* LiTl$_2$GaF$_6$ (P$\bar{3}$m1), (11$\bar{2}$0) facet, 8.8 Å thick: hybrid DFT (HSE06) theoretical band gap E$_g$ 6.08 eV
* CaPb$_2$Br$_6$, neutral Br vacancy ($\mathrm{V_{Br}}$) (next to 1 Ca and 2 Pb) in a sheet, 27 atoms per supercell: hybrid DFT (HSE06) (remark: doubtful) CBM depth below vacuum 4.17 eV
* LaNiGe (P4/nmm), (100) facet, 6.3 Å thick: mBEEF (remark: doubtful: it includes the strain energy of another functional's geometry) specific surface energy 1.02 J m⁻²
* Cr$_3$Pd$_7$ (C2/m): PET-OMat-S (machine-learned potential) (remark: not the ground state) G$_{VRH}$ 63.60 GPa, aggregate Young's modulus Y (VRH) 165.2 GPa, Poisson's ratio (Voigt–Reuss–Hill average) 0.299, polycrystalline P-wave velocity 4.700 km/s, polycrystalline shear wave velocity 2.518 km/s, Debye characteristic temperature from elastic data 340.1 K